Relaxed structures from a DFT study of these cases:
- the reaction FeCl2* + pyridine(g) → FeCl2(py)* (py = pyridine) at the added Fe atom (originally bonded to 4 Fe) on Fe(110) with an adatom
- the reaction FeCl2(py)* → FeCl2(py)(g) (py = pyridine) at the added Fe atom (originally bonded to 4 Fe) on Fe(110) with an adatom
- the reaction Fe* + 2 HCl(g) + pyridine(g) → FeCl2(py)(g) + H2(g) (py = pyridine) at the added Fe atom (originally bonded to 4 Fe) on Fe(110) with an adatom
- the etch reaction Fe(s) + 2 HCl(g) + pyridine(g) → FeCl2(py)(g) + H2(g) (py = pyridine) of bulk Fe (Im-3m)
- the added Fe atom (originally bonded to 4 Fe) carrying 2 Cl on Fe(110) with an adatom
- the added Fe atom (originally bonded to 4 Fe) carrying 2 Cl and 1 py (py = pyridine) on Fe(110) with an adatom

They can include metastable forms and reference structures, such as a clean host or a free molecule. Learned potentials proposed many of the starting structures, and made any amorphous part.

A slab (C5Cl2Fe76H5N, net moment 211.5 μB), relaxed in r2SCAN+rVV10 with the first 25 atoms held:
89
Lattice="14.2745 0 0 7.1372 10.0936 0 0 0 25" pbc="T T F"
Fe 0 0 6
Fe 2.855 0 6
Fe 5.71 0 6
Fe 8.565 0 6
Fe 11.42 0 6
Fe 1.427 2.019 6
Fe 4.282 2.019 6
Fe 7.137 2.019 6
Fe 9.992 2.019 6
Fe 12.847 2.019 6
Fe 2.855 4.037 6
Fe 5.71 4.037 6
Fe 8.565 4.037 6
Fe 11.42 4.037 6
Fe 14.274 4.037 6
Fe 4.282 6.056 6
Fe 7.137 6.056 6
Fe 9.992 6.056 6
Fe 12.847 6.056 6
Fe 15.702 6.056 6
Fe 5.71 8.075 6
Fe 8.565 8.075 6
Fe 11.42 8.075 6
Fe 14.274 8.075 6
Fe 17.129 8.075 6
Fe 7.098 4.038 7.945
Fe 1.434 0.007 7.996
Fe 7.14 0 8.005
Fe 9.985 0.009 8.013
Fe 12.848 0.005 7.987
Fe 2.862 2.021 7.996
Fe 5.71 2.013 8.01
Fe 8.546 2.024 8.005
Fe 11.424 2.024 8.02
Fe 14.277 2.025 8.014
Fe 4.281 4.038 7.982
Fe 10.018 4.032 7.993
Fe 12.857 4.036 8.023
Fe 15.706 4.04 8.012
Fe 11.417 6.043 8.025
Fe 5.713 6.062 8.013
Fe 8.553 6.053 8.015
Fe 14.272 6.05 8.02
Fe 17.133 6.057 7.994
Fe 7.143 8.074 8.001
Fe 9.989 8.063 8.002
Fe 12.844 8.069 7.983
Fe 15.703 8.072 8.003
Fe 18.554 8.076 7.986
Fe 11.417 10.092 7.995
Fe 8.504 4.05 9.841
Fe 5.709 -0.001 9.982
Fe 1.452 1.997 10.015
Fe 4.273 2.018 10.005
Fe 12.893 2.057 10.038
Fe 2.871 4.035 10.009
Fe 5.703 4.034 9.983
Fe 12.848 6.006 10.037
Fe 15.74 6.08 10.018
Fe 18.549 6.053 10.004
Fe 8.576 8.104 10.001
Fe 11.439 8.089 9.963
Fe 14.242 8.068 9.97
Fe 17.138 8.085 9.985
Fe 19.971 8.078 9.972
Fe 7.129 10.081 9.967
Fe 9.997 10.088 10
Fe 15.675 10.052 10.043
Fe 18.595 10.083 9.967
Fe 7.108 2.034 10.087
Fe 9.948 2 10.058
Fe 11.372 4.014 10.097
Fe 14.354 4.049 10.081
Fe 7.08 6.071 10.1
Fe 9.993 6.067 10.093
Fe 9.55 3.796 11.939
C 12.36 2.795 11.997
C 13.804 2.83 12.004
C 12.244 5.196 12.009
C 13.686 5.293 12.003
N 11.587 3.963 12.11
C 14.491 4.096 12.101
Cl 8.699 5.988 12.175
Cl 8.922 1.588 12.261
H 11.87 1.915 12.405
H 14.319 1.952 12.384
H 11.678 6.024 12.426
H 14.12 6.212 12.385
H 15.45 4.141 12.601

A slab (C5Cl2Fe76H5N, net moment 211.5 μB), relaxed in r2SCAN+rVV10 with the first 25 atoms held:
89
Lattice="14.2745 0 0 7.1372 10.0936 0 0 0 25" pbc="T T F"
Fe 0 0 6
Fe 2.855 0 6
Fe 5.71 0 6
Fe 8.565 0 6
Fe 11.42 0 6
Fe 1.427 2.019 6
Fe 4.282 2.019 6
Fe 7.137 2.019 6
Fe 9.992 2.019 6
Fe 12.847 2.019 6
Fe 2.855 4.037 6
Fe 5.71 4.037 6
Fe 8.565 4.037 6
Fe 11.42 4.037 6
Fe 14.274 4.037 6
Fe 4.282 6.056 6
Fe 7.137 6.056 6
Fe 9.992 6.056 6
Fe 12.847 6.056 6
Fe 15.702 6.056 6
Fe 5.71 8.075 6
Fe 8.565 8.075 6
Fe 11.42 8.075 6
Fe 14.274 8.075 6
Fe 17.129 8.075 6
Fe 7.093 4.039 7.935
Fe 1.433 0.007 7.998
Fe 4.28 -0.001 7.993
Fe 7.141 0 8.004
Fe 9.985 0.009 8.01
Fe 12.847 0.005 7.987
Fe 2.862 2.021 7.997
Fe 5.711 2.012 8.013
Fe 8.548 2.023 8.008
Fe 11.421 2.025 8.024
Fe 14.275 2.025 8.017
Fe 4.282 4.038 7.983
Fe 10.023 4.036 7.986
Fe 12.856 4.037 8.026
Fe 15.705 4.039 8.013
Fe 11.418 6.047 8.026
Fe 5.713 6.065 8.015
Fe 8.551 6.054 8.012
Fe 14.272 6.051 8.02
Fe 17.135 6.056 7.995
Fe 7.143 8.076 8.003
Fe 9.987 8.064 8.005
Fe 12.844 8.071 7.985
Fe 15.704 8.07 8.002
Fe 18.554 8.076 7.988
Fe 8.5 4.047 9.81
Fe 5.708 -0.001 9.98
Fe 1.455 1.998 10.016
Fe 4.277 2.023 10.006
Fe 12.878 2.062 10.038
Fe 2.871 4.037 10.009
Fe 5.714 4.038 9.985
Fe 12.855 6.011 10.037
Fe 15.737 6.079 10.018
Fe 18.55 6.051 10.004
Fe 8.57 8.112 10.013
Fe 11.438 8.088 9.964
Fe 14.247 8.072 9.97
Fe 17.141 8.084 9.989
Fe 19.974 8.08 9.976
Fe 9.999 10.09 9.996
Fe 15.687 10.052 10.029
Fe 18.585 10.087 9.966
Fe 21.397 10.088 9.968
Fe 7.106 2.026 10.101
Fe 9.951 2.008 10.074
Fe 11.363 4.027 10.101
Fe 14.35 4.045 10.083
Fe 7.092 6.067 10.11
Fe 9.975 6.068 10.092
Fe 9.521 3.934 11.927
C 12.317 2.822 12.001
C 13.761 2.821 12.007
C 12.263 5.224 12.006
C 13.706 5.285 12.004
N 11.573 4.007 12.11
C 14.481 4.07 12.104
Cl 8.751 6.138 12.214
Cl 8.852 1.727 12.25
H 14.255 1.932 12.389
H 11.805 1.955 12.408
H 11.717 6.067 12.418
H 14.161 6.195 12.386
H 15.441 4.091 12.605

A slab (C5Cl2Fe76H5N, net moment 211.3 μB), relaxed in r2SCAN+rVV10 with the first 25 atoms held:
89
Lattice="14.2745 0 0 7.1372 10.0936 0 0 0 25" pbc="T T F"
Fe 0 0 6
Fe 2.855 0 6
Fe 5.71 0 6
Fe 8.565 0 6
Fe 11.42 0 6
Fe 1.427 2.019 6
Fe 4.282 2.019 6
Fe 7.137 2.019 6
Fe 9.992 2.019 6
Fe 12.847 2.019 6
Fe 2.855 4.037 6
Fe 5.71 4.037 6
Fe 8.565 4.037 6
Fe 11.42 4.037 6
Fe 14.274 4.037 6
Fe 4.282 6.056 6
Fe 7.137 6.056 6
Fe 9.992 6.056 6
Fe 12.847 6.056 6
Fe 15.702 6.056 6
Fe 5.71 8.075 6
Fe 8.565 8.075 6
Fe 11.42 8.075 6
Fe 14.274 8.075 6
Fe 17.129 8.075 6
Fe 1.436 -0.001 7.991
Fe 4.269 0.004 7.996
Fe 7.135 0 7.991
Fe 9.997 0.002 8.018
Fe 2.851 2.024 7.992
Fe 5.706 2.014 8
Fe 8.556 2.015 8.014
Fe 11.43 2.009 7.993
Fe 14.275 2.014 8.002
Fe 4.286 4.042 8.009
Fe 7.115 4.037 7.992
Fe 9.999 4.029 7.972
Fe 12.856 4.036 7.985
Fe 15.703 4.042 8.005
Fe 5.711 6.057 8.015
Fe 8.572 6.052 8.002
Fe 11.426 6.059 8.024
Fe 14.266 6.066 8.007
Fe 17.12 6.061 7.999
Fe 7.145 8.072 7.983
Fe 9.997 8.073 8.003
Fe 12.84 8.08 8.001
Fe 15.704 8.082 8.011
Fe 18.55 8.07 8.026
Fe 19.992 10.082 8.001
Fe 8.582 4.033 9.926
Fe 11.446 4.049 9.946
Fe 0.028 0.011 10.001
Fe 2.845 0.002 10.017
Fe 8.49 0.022 10.011
Fe 4.266 2.006 9.983
Fe 10.035 1.974 10.048
Fe 12.828 2.009 10.009
Fe 15.696 2.02 10.002
Fe 2.864 4.036 10.01
Fe 14.255 4.012 10.003
Fe 15.691 6.039 9.986
Fe 7.155 6.068 10.012
Fe 18.513 6.076 9.974
Fe 5.779 8.047 9.999
Fe 8.558 8.088 9.983
Fe 11.408 8.094 9.996
Fe 14.276 8.081 10.012
Fe 18.631 10.017 10.043
Fe 12.842 10.084 9.973
Fe 7.081 2.004 10.059
Fe 5.646 4.053 10.062
Fe 9.943 6.064 10.086
Fe 12.906 6.073 10.06
Fe 17.057 8.147 10.091
C 11.384 1.21 11.918
Cl 7.273 3.837 11.944
Fe 9.91 3.753 11.876
C 9.003 0.843 11.962
C 17.695 8.98 12.001
C 16.338 9.5 11.996
N 10.087 1.754 12.055
C 18.793 9.906 12.085
H 12.176 1.906 12.213
Cl 11.14 5.657 12.189
H 8.095 1.225 12.42
H 17.857 7.985 12.415
H 15.57 8.92 12.494
H 19.738 9.602 12.521

A slab (C5Cl2Fe76H5N, net moment 211.2 μB), relaxed in r2SCAN+rVV10 with the first 25 atoms held:
89
Lattice="14.2745 0 0 7.1372 10.0936 0 0 0 25" pbc="T T F"
Fe 0 0 6
Fe 2.855 0 6
Fe 5.71 0 6
Fe 8.565 0 6
Fe 11.42 0 6
Fe 1.427 2.019 6
Fe 4.282 2.019 6
Fe 7.137 2.019 6
Fe 9.992 2.019 6
Fe 12.847 2.019 6
Fe 2.855 4.037 6
Fe 5.71 4.037 6
Fe 8.565 4.037 6
Fe 11.42 4.037 6
Fe 14.274 4.037 6
Fe 4.282 6.056 6
Fe 7.137 6.056 6
Fe 9.992 6.056 6
Fe 12.847 6.056 6
Fe 15.702 6.056 6
Fe 5.71 8.075 6
Fe 8.565 8.075 6
Fe 11.42 8.075 6
Fe 14.274 8.075 6
Fe 17.129 8.075 6
Fe 12.877 4.038 7.946
Fe 4.269 0.003 8.003
Fe 7.139 0.006 7.997
Fe 9.995 0.004 8.023
Fe 2.845 2.021 7.99
Fe 5.701 2.02 7.998
Fe 8.558 2.016 8.013
Fe 11.433 2.008 7.989
Fe 14.273 2.007 8.004
Fe 4.273 4.042 7.996
Fe 7.125 4.04 8.006
Fe 9.99 4.033 7.963
Fe 15.694 4.039 8.006
Fe 5.705 6.054 8.007
Fe 8.578 6.055 8.037
Fe 11.427 6.06 8.026
Fe 14.273 6.072 7.997
Fe 17.113 6.062 7.996
Fe 7.145 8.063 7.99
Fe 10 8.065 8.018
Fe 12.844 8.084 7.997
Fe 15.704 8.088 8.018
Fe 18.547 8.067 8.024
Fe 8.572 10.085 7.99
Fe 19.993 10.075 7.996
Fe 11.468 4.037 9.847
Fe 5.723 0.009 9.978
Fe 8.49 0.03 10.033
Fe 4.248 1.997 9.982
Fe 7.094 2.03 10.048
Fe 12.836 1.997 10.023
Fe 15.681 2.024 10
Fe 2.854 4.034 9.999
Fe 5.604 4.048 10.036
Fe 8.633 4.023 9.963
Fe 14.224 4.023 10.016
Fe 7.126 6.042 10.022
Fe 15.687 6.042 9.985
Fe 12.884 6.069 10.042
Fe 18.5 6.084 9.97
Fe 5.783 8.039 9.999
Fe 8.563 8.063 10.002
Fe 11.428 8.107 10.011
Fe 14.259 8.079 10.014
Fe 18.638 10.007 10.023
Fe 7.171 10.09 9.996
Fe 9.965 10.091 10.014
Fe 10.02 1.983 10.056
Fe 17.052 8.154 10.099
Fe 10.023 6.048 10.218
Fe 10.191 3.809 11.846
Cl 7.128 3.974 11.825
C 11.521 1.201 11.858
C 9.128 0.943 11.974
N 10.247 1.807 12.036
C 17.731 9.013 12.003
C 16.398 9.591 12.012
C 18.869 9.888 12.057
H 12.347 1.862 12.153
H 8.239 1.37 12.426
H 17.855 8.013 12.416
H 15.614 9.051 12.53
H 19.806 9.549 12.484
Cl 10.268 5.928 12.571

A slab (C5Cl2Fe76H5N, net moment 211.2 μB), relaxed in r2SCAN+rVV10 with the first 25 atoms held:
89
Lattice="14.2745 0 0 7.1372 10.0936 0 0 0 25" pbc="T T F"
Fe 0 0 6
Fe 2.855 0 6
Fe 5.71 0 6
Fe 8.565 0 6
Fe 11.42 0 6
Fe 1.427 2.019 6
Fe 4.282 2.019 6
Fe 7.137 2.019 6
Fe 9.992 2.019 6
Fe 12.847 2.019 6
Fe 2.855 4.037 6
Fe 5.71 4.037 6
Fe 8.565 4.037 6
Fe 11.42 4.037 6
Fe 14.274 4.037 6
Fe 4.282 6.056 6
Fe 7.137 6.056 6
Fe 9.992 6.056 6
Fe 12.847 6.056 6
Fe 15.702 6.056 6
Fe 5.71 8.075 6
Fe 8.565 8.075 6
Fe 11.42 8.075 6
Fe 14.274 8.075 6
Fe 17.129 8.075 6
Fe 1.423 0.005 7.992
Fe 4.279 0.006 8.001
Fe 7.143 0 7.996
Fe 9.987 -0.001 7.986
Fe 2.841 2.026 8.006
Fe 5.71 2.018 8.016
Fe 8.57 2.023 8.01
Fe 11.425 2.018 8.011
Fe 14.269 2.018 8.019
Fe 4.288 4.032 7.987
Fe 7.13 4.027 8.016
Fe 10.006 4.038 7.987
Fe 12.846 4.026 8.01
Fe 15.697 4.033 8.019
Fe 5.715 6.045 8.008
Fe 8.548 6.046 7.987
Fe 17.125 6.044 7.994
Fe 11.443 6.05 7.966
Fe 14.276 6.052 7.989
Fe 7.142 8.064 8.012
Fe 9.994 8.077 8.028
Fe 12.841 8.081 8.008
Fe 15.699 8.07 7.999
Fe 18.55 8.058 8
Fe 19.975 10.081 7.992
Fe 10.032 6.08 9.902
Fe 2.824 0.022 9.967
Fe 5.715 0.033 9.974
Fe 4.249 2.011 10.015
Fe 7.162 1.99 10.027
Fe 10.03 1.999 10.02
Fe 15.667 2.027 10.043
Fe 2.88 4.034 9.994
Fe 5.663 4.005 10.04
Fe 8.606 4.017 10.006
Fe 12.874 6.044 9.984
Fe 18.539 6.049 9.989
Fe 15.676 6.05 10.002
Fe 5.714 8.042 9.991
Fe 17.101 8.049 10
Fe 14.262 8.094 9.991
Fe 18.531 10.031 9.981
Fe 7.126 10.061 9.967
Fe 15.734 10.09 9.999
Fe 12.821 1.942 10.084
Fe 11.422 4.049 10.07
Fe 14.223 4.042 10.09
Fe 7.105 6.023 10.062
Fe 8.5 8.074 10.068
Fe 11.499 8.101 10.071
C 12.798 4.767 11.921
Fe 9.8 4.886 11.932
C 11.689 2.639 12.011
C 14.162 2.71 12.016
Cl 9.969 7.462 11.975
C 12.94 1.946 12.118
N 11.592 4.041 12.098
C 14.09 4.143 12.107
Cl 7.511 4.688 12.177
H 12.714 5.812 12.24
H 10.79 2.114 12.338
H 15.084 2.222 12.342
H 12.954 0.951 12.546
H 14.89 4.709 12.571

A molecule (C5Cl2FeH5N, net moment 4 μB), relaxed in r2SCAN+rVV10:
14
C5Cl2FeH5N
Fe -2.37 1.158 0.843
Cl -3.885 -0.368 0.987
Cl -2.052 3.271 1.132
N -0.598 0.292 0.212
C 0.502 1.042 0.043
C 1.703 0.499 -0.376
C 1.77 -0.864 -0.629
C 0.631 -1.639 -0.455
C -0.536 -1.027 -0.034
H 0.388 2.098 0.257
H 2.567 1.138 -0.499
H 2.697 -1.317 -0.958
H 0.639 -2.704 -0.642
H -1.456 -1.578 0.12
